- AlN, pair made of B at the Al position and a N vacancy, net spin moment: 0 μB for charge +1, 1 μB for charge 0: DD-r²SCAN + one-dimensional multiphonon theory with HSE06 coupling (remark: other routes probably dominate; such values missed their lab check badly, and real capture can be far faster) direct non-radiative multiphonon capture cross-section for electrons at 300 K, defect initially in charge state +1 1.2e-17 cm²
- 4H-SiC (space group #186), pair made of B at the C position and a Si vacancy, hk pair with h on the Si sublattice and k on the C sublattice, net magnetic moment 0 μB when the charge is +3 and 1 μB when it is +2: HSE06 + one-dimensional multiphonon theory (remark: it has rearranged away from the named sites; the spin is unsure; may be a broken-symmetry spin state; one charge is never the lowest (negative U); the repulsion is overstated; such values missed their lab check badly, and real capture can be far faster) direct NMP hole capture cross section, 300 K, charge state +2 2.3e-20 cm², direct NMP hole capture cross section, 150 K, charge state +2 7.7e-22 cm², direct NMP hole capture cross section, 450 K, charge state +2 1.2e-19 cm², direct multiphonon rate coefficient for hole capture at T = 300 K into the defect with initial charge q = +2 2.1e-13 cm³/s, local Arrhenius activation energy of the cross-section for capturing a hole at charge +2, near 300 K 0.11 eV
- C (space group #227), Cl at a substitutional site, net spin moment: 2 μB for charge -1, 1 μB for charge -2: DD-r²SCAN + one-dimensional multiphonon theory with HSE06 coupling (remark: such values missed their lab check badly, and real capture can be far faster) direct non-radiative multiphonon capture cross-section for electrons at 300 K, defect initially in charge state -1 7.1e-19 cm²
- alpha-Al2O3, Mo at the Al position, net spin moment: 2 μB for charge +1, 3 μB for charge 0: HSE06 + one-dimensional multiphonon theory (remark: other routes probably dominate; such values missed their lab check badly, and real capture can be far faster) direct NMP hole capture cross section, 300 K, charge state 0 5.5e-23 cm², direct NMP hole capture cross section, 150 K, charge state 0 4.9e-23 cm², direct NMP hole capture cross section, 450 K, charge state 0 1.3e-22 cm², direct multiphonon rate coefficient for hole capture at T = 300 K into the defect with initial charge q = 0 4.4e-16 cm³/s, local Arrhenius activation energy of the cross-section for capturing a hole at charge 0, near 300 K 0.03 eV
- GaAs, pair made of N at the As position and H at an interstitial site, net spin moment: 0 μB for charge +1, 1 μB for charge 0: HSE06 + one-dimensional multiphonon theory (remark: such values missed their lab check badly, and real capture can be far faster) direct non-radiative multiphonon capture cross-section for electrons at 300 K, defect initially in charge state +1 5.5e-13 cm², direct non-radiative multiphonon capture cross-section for electrons at 150 K, defect initially in charge state +1 1.4e-12 cm², direct non-radiative multiphonon capture cross-section for electrons at 450 K, defect initially in charge state +1 3.2e-13 cm², nonradiative electron capture coefficient at 300 K, direct multiphonon emission, for a center initially in charge state +1 2.6e-05 cm³/s, apparent activation energy for thermally activated electron capture, from σ_n(T) near 300 K, capture at charge +1 -0.04 eV, direct NMP hole capture cross section, 300 K, charge state 0 3.5e-18 cm²
- rutile SnO2 (space group #136), Sn vacancy, net spin moment: 1 μB for charge -3, 0 μB for charge -4: HISS + one-dimensional multiphonon theory with HSE06 coupling (remark: an unsure charge correction; from an extrapolated curve; other routes probably dominate; such values missed their lab check badly, and real capture can be far faster) direct NMP hole capture cross section, 300 K, charge state -4 2.3e-21 cm²
- monoclinic ZrO2, Ni at the Zr position, total spin moment of 2 μB in the +2 charge state and 1 μB in the +1 charge state, with a metastable structure in the +2 charge state: DD-r²SCAN + one-dimensional multiphonon theory with HSE06 coupling (remark: the same atoms are lower as another defect; the host also self-traps holes; from an extrapolated curve; such values missed their lab check badly, and real capture can be far faster) direct NMP hole capture cross section, 300 K, charge state +1 1.7e-16 cm²
- Si, pair made of Se at a substitutional site and Cl at an interstitial site, net spin moment: 0 μB for charge +1, 1 μB for charge 0: HSE06 + one-dimensional multiphonon theory (remark: it has rearranged away from the named sites; depends on the cell's size; from an extrapolated curve; other routes probably dominate; near or past the s-wave limit, so it only shows fast capture; such values missed their lab check badly, and real capture can be far faster) direct non-radiative multiphonon capture cross-section for electrons at 300 K, defect initially in charge state +1 1.2e-13 cm², direct non-radiative multiphonon capture cross-section for electrons at 150 K, defect initially in charge state +1 1.9e-13 cm², direct non-radiative multiphonon capture cross-section for electrons at 450 K, defect initially in charge state +1 9.3e-14 cm², nonradiative electron capture coefficient at 300 K, direct multiphonon emission, for a center initially in charge state +1 2.5e-06 cm³/s, apparent activation energy for thermally activated electron capture, from σ_n(T) near 300 K, capture at charge +1 -0.02 eV
- monoclinic HfO2, pair made of Ti at the Hf position and H at an interstitial site, total spin moment of 1 μB in the 0 charge state and 0 μB in the -1 charge state, with a metastable structure in the 0 charge state: r²SCAN + one-dimensional multiphonon theory with HSE06 coupling (remark: one charge is never the lowest (negative U); one vibration describes it poorly; the host also self-traps holes; other routes probably dominate; such values missed their lab check badly, and real capture can be far faster) direct NMP hole capture cross section, 300 K, charge state -1 8.5e-16 cm²
- beta-Si3N4 (space group P63/m), vacancy of N next to interstitial H, on the N site with 3 Si neighbours at a mean 1.73 Å, net spin 1 μB at charge +1 and 0 μB at charge 0, in a metastable form at charge +1: DD-r²SCAN + one-dimensional multiphonon theory with HSE06 coupling (remark: one charge is never the lowest (negative U); such values missed their lab check badly, and real capture can be far faster) direct NMP hole capture cross section, 300 K, charge state 0 9e-16 cm²
- InGaZnO4 (space group P2/m), Ga on Zn's site next to interstitial O, with its cations ordered, net spin 1 μB at charge 0 and 0 μB at charge -1: HISS + one-dimensional multiphonon theory with HSE06 coupling (remark: one charge is never the lowest (negative U); depends on where the coupling is taken; such values missed their lab check badly, and real capture can be far faster) direct non-radiative multiphonon capture cross-section for electrons at 300 K, defect initially in charge state 0 8.9e-17 cm²
- anatase TiO2, Mn at the Ti position, net spin moment: 2 μB for charge +1, 3 μB for charge 0: DD-r²SCAN + one-dimensional multiphonon theory with HSE06 coupling (remark: the same atoms are lower as another defect; the spin is unsure; may be a broken-symmetry spin state; the host also self-traps holes; from an extrapolated curve; such values missed their lab check badly, and real capture can be far faster) direct NMP hole capture cross section, 300 K, charge state 0 4.3e-15 cm²
- GaN, pair made of Mg at the Ga position and a N vacancy, net spin moment: 1 μB for charge +1, 0 μB for charge 0: r²SCAN + one-dimensional multiphonon theory with HSE06 coupling (remark: one charge is never the lowest (negative U); other routes probably dominate; such values missed their lab check badly, and real capture can be far faster) direct non-radiative multiphonon capture cross-section for electrons at 300 K, defect initially in charge state +1 9e-18 cm²
- MgO, Mg vacancy, net spin moment: 2 μB for charge 0, 1 μB for charge -1: HSE06 + one-dimensional multiphonon theory (remark: the carrier changes its orbital on the way; from an extrapolated curve; near or past the s-wave limit, so it only shows fast capture; such values missed their lab check badly, and real capture can be far faster) direct NMP hole capture cross section, 300 K, charge state -1 1.6e-13 cm², direct NMP hole capture cross section, 150 K, charge state -1 3.3e-13 cm², direct NMP hole capture cross section, 450 K, charge state -1 1.1e-13 cm², direct multiphonon rate coefficient for hole capture at T = 300 K into the defect with initial charge q = -1 1.3e-06 cm³/s, local Arrhenius activation energy of the cross-section for capturing a hole at charge -1, near 300 K -0.03 eV
- tetragonal SrTiO3 (space group I4/mcm), Tc on Ti's site, net spin 1 μB at charge +2 and 2 μB at charge +1: HSE06 + one-dimensional multiphonon theory (remark: the carrier changes its orbital on the way; depends on the cell's size; may include a distortion of the host itself; from an extrapolated curve; other routes probably dominate; such values missed their lab check badly, and real capture can be far faster) direct non-radiative multiphonon capture cross-section for electrons at 300 K, defect initially in charge state +2 1.1e-17 cm², direct non-radiative multiphonon capture cross-section for electrons at 150 K, defect initially in charge state +2 7.9e-18 cm², direct non-radiative multiphonon capture cross-section for electrons at 450 K, defect initially in charge state +2 2e-17 cm², nonradiative electron capture coefficient at 300 K, direct multiphonon emission, for a center initially in charge state +2 1.3e-10 cm³/s, apparent activation energy for thermally activated electron capture, from σ_n(T) near 300 K, capture at charge +2 0.03 eV
- monoclinic Ga2O3, Se at the O position, 3-fold Ga-coordinated O site, mean distance 1.91 Å, total magnetic moment 0 μB for q = +4 and 1 μB for q = +3, metastable configuration for q = +4: r²SCAN + one-dimensional multiphonon theory with HSE06 coupling (remark: it has rearranged away from the named sites; one charge is never the lowest (negative U); an unsure charge correction; from an extrapolated curve; depends on where the coupling is taken; such values missed their lab check badly, and real capture can be far faster) direct non-radiative multiphonon capture cross-section for electrons at 300 K, defect initially in charge state +4 2.9e-14 cm²
- BN (space group F-43m), interstitial B, net spin 1 μB at charge +2 and 0 μB at charge +1: r²SCAN + one-dimensional multiphonon theory with HSE06 coupling (remark: one charge is never the lowest (negative U); one vibration describes it poorly; such values missed their lab check badly, and real capture can be far faster) direct NMP hole capture cross section, 300 K, charge state +1 1.2e-18 cm²
- bixbyite In2O3, Te at the O position, net spin moment: 1 μB for charge +5, 0 μB for charge +4: DD-r²SCAN + one-dimensional multiphonon theory with HSE06 coupling (remark: one charge is never the lowest (negative U); it has rearranged away from the named sites; an unsure charge correction; from an extrapolated curve; other routes probably dominate; depends on where the coupling is taken; such values missed their lab check badly, and real capture can be far faster) direct non-radiative multiphonon capture cross-section for electrons at 300 K, defect initially in charge state +5 3.2e-20 cm²
- ZnO, C at the O position, net spin moment: 3 μB for charge +1, 2 μB for charge 0: DD-r²SCAN + one-dimensional multiphonon theory with HSE06 coupling (remark: one charge is never the lowest (negative U); such values missed their lab check badly, and real capture can be far faster) direct NMP hole capture cross section, 300 K, charge state 0 2.2e-18 cm²
- cubic Y2O3, Fe at the Y position, on Y bonded to 6 O at 2.28 Å on average, magnetization 4 μB per cell at charge +1 and 5 μB per cell at charge 0: r²SCAN + one-dimensional multiphonon theory with HSE06 coupling (remark: other routes probably dominate; such values missed their lab check badly, and real capture can be far faster) direct non-radiative multiphonon capture cross-section for electrons at 300 K, defect initially in charge state +1 2.2e-24 cm²
- A-type La2O3, C at the O position, total spin moment of 1 μB in the +5 charge state and 0 μB in the +4 charge state, with a metastable structure in the +4 charge state: r²SCAN + one-dimensional multiphonon theory with HSE06 coupling (remark: one charge is never the lowest (negative U); an unsure charge correction; other routes probably dominate; such values missed their lab check badly, and real capture can be far faster) direct non-radiative multiphonon capture cross-section for electrons at 300 K, defect initially in charge state +5 7.9e-17 cm²
- quartz (SiO2) (space group #154), pair made of an O vacancy and an O vacancy, total spin moment of 0 μB in the 0 charge state and 1 μB in the -1 charge state, with a metastable structure in the 0 charge state: DD-r²SCAN + one-dimensional multiphonon theory with HSE06 coupling (remark: such values missed their lab check badly, and real capture can be far faster) direct non-radiative multiphonon capture cross-section for electrons at 300 K, defect initially in charge state 0 1.2e-14 cm²
- rutile GeO2 (space group #136), Fe at the Ge position, total spin moment of 2 μB in the 0 charge state and 3 μB in the -1 charge state, with a metastable structure in the -1 charge state: HSE06 + one-dimensional multiphonon theory (remark: a lower electronic state was found; depends on where the coupling is taken; such values missed their lab check badly, and real capture can be far faster) direct non-radiative multiphonon capture cross-section for electrons at 300 K, defect initially in charge state 0 1.8e-19 cm², direct non-radiative multiphonon capture cross-section for electrons at 150 K, defect initially in charge state 0 1.9e-19 cm², direct non-radiative multiphonon capture cross-section for electrons at 450 K, defect initially in charge state 0 2.2e-19 cm², nonradiative electron capture coefficient at 300 K, direct multiphonon emission, for a center initially in charge state 0 4e-12 cm³/s, apparent activation energy for thermally activated electron capture, from σ_n(T) near 300 K, capture at charge 0 0.01 eV